| crystal | symmetry | method | remark | result |
|---|---|---|---|---|
| CaCoOS | P6_3mc | DFT-r2SCAN | - | max. phonon frequency 645 1/cm; average phonon frequency 260 1/cm; Debye temperature from the mean phonon frequency 499 K; maximum phonon gap 90 1/cm; zero-point vibrational energy 48.4 meV per atom; specific heat capacity at constant volume c_V (T = 298 K) 0.584 J/(g K) |
| Ca2PbO4 | Pbam | DFT-r2SCAN | - | max. phonon frequency 580 1/cm; maximum ω_LO(Γ) 580 1/cm; average phonon frequency 298 1/cm; Debye temperature from the mean phonon frequency 571 K; maximum phonon gap 0 1/cm; zero-point vibrational energy 55.4 meV per atom |
| In7AlSb8 | F-43m | r2SCAN+rVV10 | - | max. phonon frequency 292 1/cm; maximum ω_LO(Γ) 291 1/cm; average phonon frequency 127 1/cm; Debye temperature from the mean phonon frequency 245 K; maximum phonon gap 86 1/cm; zero-point vibrational energy 23.7 meV per atom |
| CaNiP2O7 | P-1 | r2SCAN+U | - | max. phonon frequency 1238 1/cm; maximum ω_LO(Γ) 1237 1/cm; average phonon frequency 489 1/cm; Debye temperature from the mean phonon frequency 937 K; maximum phonon gap 172 1/cm; zero-point vibrational energy 90.9 meV per atom |
| Sc5SeS4 | R-3m | DFT-r2SCAN | - | max. phonon frequency 335 1/cm; average phonon frequency 211 1/cm; Debye temperature from the mean phonon frequency 404 K; maximum phonon gap 55 1/cm; zero-point vibrational energy 39.2 meV per atom; specific heat capacity at constant volume c_V (T = 298 K) 0.524 J/(g K) |
| VIrGe | F-43m | DFT-r2SCAN | - | max. phonon frequency 311 1/cm; maximum ω_LO(Γ) 290 1/cm; average phonon frequency 202 1/cm; Debye temperature from the mean phonon frequency 387 K; maximum phonon gap 0 1/cm; zero-point vibrational energy 37.6 meV per atom |
| YbCu2 | Imma | DFT-r2SCAN | - | max. phonon frequency 199 1/cm; average phonon frequency 119 1/cm; Debye temperature from the mean phonon frequency 229 K; maximum phonon gap 0 1/cm; zero-point vibrational energy 22.2 meV per atom; specific heat capacity at constant volume c_V (T = 298 K) 0.242 J/(g K) |
| BeP2 | P2_1/c | DFT-r2SCAN | - | max. phonon frequency 665 1/cm; maximum ω_LO(Γ) 665 1/cm; average phonon frequency 397 1/cm; Debye temperature from the mean phonon frequency 762 K; maximum phonon gap 20 1/cm; zero-point vibrational energy 73.9 meV per atom |
| Co3TeO8 | P6_3mc | r2SCAN+U | - | max. phonon frequency 755 1/cm; average phonon frequency 448 1/cm; Debye temperature from the mean phonon frequency 859 K; maximum phonon gap 26 1/cm; zero-point vibrational energy 83.3 meV per atom; specific heat capacity at constant volume c_V (T = 298 K) 0.469 J/(g K) |
| CuMgCr4Se8 | F-43m | DFT-r2SCAN | - | max. phonon frequency 313 1/cm; average phonon frequency 175 1/cm; Debye temperature from the mean phonon frequency 337 K; maximum phonon gap 27 1/cm; zero-point vibrational energy 32.6 meV per atom; specific heat capacity at constant volume c_V (T = 298 K) 0.352 J/(g K) |
| CaGeF6 | R-3 | DFT-r2SCAN | - | max. phonon frequency 684 1/cm; maximum ω_LO(Γ) 684 1/cm; average phonon frequency 308 1/cm; Debye temperature from the mean phonon frequency 591 K; maximum phonon gap 80 1/cm; zero-point vibrational energy 57.3 meV per atom |
| Zr3O | P6_322 | DFT-r2SCAN | - | max. phonon frequency 434 1/cm; average phonon frequency 225 1/cm; Debye temperature from the mean phonon frequency 432 K; maximum phonon gap 121 1/cm; zero-point vibrational energy 41.8 meV per atom; specific heat capacity at constant volume c_V (T = 298 K) 0.307 J/(g K) |
| Bi2CuO4 | P4/ncc | DFT-r2SCAN | - | max. phonon frequency 587 1/cm; average phonon frequency 284 1/cm; Debye temperature from the mean phonon frequency 545 K; maximum phonon gap 0 1/cm; zero-point vibrational energy 52.9 meV per atom; specific heat capacity at constant volume c_V (T = 298 K) 0.265 J/(g K) |
| NaBaAlS3 | Pnma | DFT-r2SCAN | - | max. phonon frequency 517 1/cm; average phonon frequency 203 1/cm; Debye temperature from the mean phonon frequency 389 K; maximum phonon gap 43 1/cm; zero-point vibrational energy 37.7 meV per atom; specific heat capacity at constant volume c_V (T = 298 K) 0.477 J/(g K) |
| Ba3Al2N4 | Pnna | DFT-r2SCAN | - | max. phonon frequency 716 1/cm; maximum ω_LO(Γ) 716 1/cm; average phonon frequency 314 1/cm; Debye temperature from the mean phonon frequency 602 K; maximum phonon gap 0 1/cm; zero-point vibrational energy 58.4 meV per atom |
| InSiS3 | C2/m | r2SCAN+rVV10 | - | max. phonon frequency 583 1/cm; average phonon frequency 247 1/cm; Debye temperature from the mean phonon frequency 475 K; maximum phonon gap 55 1/cm; zero-point vibrational energy 46.0 meV per atom; specific heat capacity at constant volume c_V (T = 298 K) 0.451 J/(g K) |
| Hf2TiS6 | C2/m | r2SCAN+rVV10 | - | max. phonon frequency 363 1/cm; maximum ω_LO(Γ) 363 1/cm; average phonon frequency 219 1/cm; Debye temperature from the mean phonon frequency 421 K; maximum phonon gap 0 1/cm; zero-point vibrational energy 40.8 meV per atom |
| Sr6CdZr(BO3)6 | R-3 | DFT-r2SCAN | - | max. phonon frequency 1373 1/cm; maximum ω_LO(Γ) 1373 1/cm; average phonon frequency 462 1/cm; Debye temperature from the mean phonon frequency 887 K; maximum phonon gap 199 1/cm; zero-point vibrational energy 86.0 meV per atom |
| Cs3Ga2F9 | P6_3/mmc | DFT-r2SCAN | - | max. phonon frequency 577 1/cm; average phonon frequency 230 1/cm; Debye temperature from the mean phonon frequency 441 K; maximum phonon gap 55 1/cm; zero-point vibrational energy 42.8 meV per atom; specific heat capacity at constant volume c_V (T = 298 K) 0.430 J/(g K) |
| LaP5 | P2_1/m | DFT-r2SCAN | - | max. phonon frequency 498 1/cm; average phonon frequency 256 1/cm; Debye temperature from the mean phonon frequency 492 K; maximum phonon gap 65 1/cm; zero-point vibrational energy 47.7 meV per atom; specific heat capacity at constant volume c_V (T = 298 K) 0.437 J/(g K) |
| ScAsO3 | R3m | DFT-r2SCAN | - | max. phonon frequency 790 1/cm; maximum ω_LO(Γ) 765 1/cm; average phonon frequency 360 1/cm; Debye temperature from the mean phonon frequency 690 K; maximum phonon gap 60 1/cm; zero-point vibrational energy 66.9 meV per atom |
| β-PbO | Pbcm | r2SCAN+rVV10 | - | max. phonon frequency 535 1/cm; maximum ω_LO(Γ) 534 1/cm; average phonon frequency 216 1/cm; Debye temperature from the mean phonon frequency 414 K; maximum phonon gap 0 1/cm; zero-point vibrational energy 40.1 meV per atom |
| CdSb2 | I4_122 | r2SCAN+rVV10 | may be too low, without LO-TO splitting | max. phonon frequency 185 1/cm |
| La2Ti4O11 | C2/c | DFT-r2SCAN | - | max. phonon frequency 829 1/cm; maximum ω_LO(Γ) 828 1/cm; average phonon frequency 364 1/cm; Debye temperature from the mean phonon frequency 699 K; maximum phonon gap 0 1/cm; zero-point vibrational energy 67.8 meV per atom |